DFT results

Q: What does r2SCAN+rVV10 give for perovskite SrZrO3 with 2 Gd for Sr and 1 Sr vacancy in 8 formula units (lowest arrangement found, stress-free, space group Pm, pseudocubic axes a ≤ b ≤ c) (remark: this method missed its lab check)?
A: The soft-mode frequency along the a axis is 84 1/cm, the ω$_{soft}$ (E ∥ b) is 230 1/cm, the soft TO mode frequency for E ∥ c is 230 1/cm, the soft-mode fraction of the ionic dielectric constant along a is 0.20, the ratio of the soft-mode dielectric strength to the ionic permittivity along b is 0.37 and the fractional soft-mode contribution to ε$_{ion}$ along c is 0.13.

Task: estimate the r2SCAN+rVV10 result for the band of the O-H stretch of OH bonded to Hf (the highest in wavenumber of 3 such; one mode per cell) at the reacting site before the step Hf-O-H* + ZnEt2 → Hf-O-ZnEt* + C2H6 (earlier: HfCl4 binds at O-H and loses Cl as HCl, then H2O replaces the grafted group's Cl with OH, releasing HCl (three times)) on α-cristobalite SiO2(101) with 4.9 single silanols per nm² (1.6 nm² cell) (remark: such values missed their lab check in r2SCAN+rVV10).
Answer: band position (harmonic approximation) 3928 1/cm, fundamental frequency in the Morse oscillator model 3743 1/cm and harmonic frequency with H replaced by D 2864 1/cm

Q: What does r2SCAN+rVV10 give for Sb_4 on hydroxylated α-Al$_2$O$_3$(0001) (15.3 bridging OH nm⁻²) (lowest heaped or upright form)?
A: The minimum Sb–Sb distance within the cluster is 2.82 Å, the shortest interatomic distance to H in the surface is 2.82 Å, the sum of the Bader charges of the cluster atoms is 0.06 e, the m$_s$ of the cluster (Hirshfeld, net) is 0.0 μB and the cluster–support adhesion energy, E$_{adh}$ (gas-phase cluster fixed in the adsorbed geometry as reference, positive for binding) is 0.67 eV.

Q: What does r²SCAN give for a missing oxygen atom adjacent to a missing oxygen atom in monoclinic HfO$_2$ (on the O site with 4 Hf neighbours at a mean 2.20 Å and the O site with 4 Hf neighbours at a mean 2.20 Å, net spin 0 μB at charge 0 and 1 μB at charge -1, in a metastable form at charge 0)?
A: The ΔQ in the one-dimensional configuration coordinate diagram (0/-1) is 2.34 amu^½ Å and the ΔR$_{max}$ between charge states 0 and -1 is 0.10 Å.

Q: What does HSE06 give for lead on the zirconium site in monoclinic ZrO$_2$ (charge +1, spin 1/2, about C1 symmetry, nucleus: O with 3 Zr at 2.12 to 2.17 Å and 1 O at 2.31 Å, 2.31 Å from the atom with the most spin)?
A: The smallest-magnitude principal value of the ¹⁷O hyperfine tensor is 7.29 MHz, the intermediate-magnitude principal value of the ¹⁷O hyperfine tensor is 8.33 MHz, the principal component of A(¹⁷O) with the largest absolute value is -181 MHz and the core spin-polarisation contribution to A$_{iso}$(¹⁷O) is 54.0 MHz.

Q: What does optB88-vdW//rev-vdW-DF2 give for HCHO* dissociating to HCO* + H* on Ru(0001) at 1.9 chd/nm² (1.59 nm² cell, chd: 1,3-cyclohexadiene) (remark: the same calculation in rev-vdW-DF2 missed its lab check on clean surfaces' barriers)?
A: The activation energy from the adsorbed reactant is 0.16 eV.

Task: estimate the r2SCAN+rVV10 result for perovskite-type BaTiO$_3$ co-doped on the Ti sublattice with 1 Ga and 1 Ta per 8 formula units (lowest arrangement found, stress-free, space group Cm) (remark: not checked against measurements).
Answer: O-projected weight of the valence band edge 0.99, fractional contribution of titanium to the conduction band edge 0.78, fractional contribution of tantalum to the conduction band edge 0.14 and fractional contribution of oxygen to the conduction band edge 0.07

Task: estimate the rev-vdW-DF2 result for scandium substituting for a single rhodium atom 3.3 Å beneath the silicon-terminated (011) surface of RhSi in the MnP structure (axes b < a < c).
Answer: Δz of Sc from the topmost clean-surface atoms (positive outward) -3.08 Å, distance of Sc from the ideal lattice position 0.33 Å, d$_{min}$(Sc–Si) 2.61 Å, d$_{min}$(Sc–Rh) 2.69 Å, net charge on scandium (Bader partitioning) 1.40 e and maximum displacement of the host atoms 0.39 Å

Q: What does r2SCAN+rVV10 give for ZnO (wurtzite), Al content 12.5% of cation sites, compensating cation vacancies 6.25% of cation sites (stress-free, one quasi-random Zn39Al6O48 cell, uniform polarization reversal through the layered hexagonal structure) (remark: not checked against measurements)?
A: The polarization switching barrier is 59.9 meV per formula unit and the total energy change on polarization reversal with the dopant configuration frozen is -2.9 meV per formula unit.

Q: What does r2SCAN+rVV10//rev-vdW-DF2 give for atomic Al adsorbed on Al/Sc-terminated Al3Sc(111) precovered with 15.3 Al per nm² (2.03 nm² cell) (remark: the same calculation in rev-vdW-DF2 missed its lab check on clean surfaces; an adsorbed state may be short-lived; the clean surface's cell may differ in width)?
A: The ΔE$_{ads}$ relative to the clean surface (positive = weaker adsorption) is 0.47 eV.

Task: estimate the r2SCAN+rVV10 on r2SCAN geometries result for one impact of a neutral 25 eV Cl atom on bare Si(100), with buckled dimers (p(2×2)) (incident along the normal, on a line that passes 1.79 Å from Si at the top and 0.84 Å from Si 1.4 Å below the top, slab at 0 K, at the moment of the greatest force on the projectile) (remark: not checked against measurements; one trajectory, not a mean).
Answer: potential energy referenced to the undisturbed surface and a distant projectile 5.18 eV

Q: What does HSE06 on r2SCAN geometries give for an O atom (neighbours Zn at 1.98 Å (which has 4 O), Zn at 1.99 Å (4 O), Zn at 2.01 Å (4 O), In at 2.18 Å (3 O); 1.54 Å from the defect) at an O vacancy (charge 0; the missing O was bonded to 1 In, 1 Ga and 2 Zn; nearest metals In at 1.6 Å, Ga at 1.9 Å, Zn at 2.1 Å, Zn at 2.1 Å and Zn at 3.5 Å) in amorphous multicomponent oxide with In, Ga and Zn cations in a mole ratio of 1:3:6 (remark: such values missed their lab check; a learned potential made the glass; the sign means little, as η is near 1)?
A: The ¹⁷O quadrupolar coupling constant C_Q is 1.84 MHz and the quadrupole asymmetry parameter η is 0.98.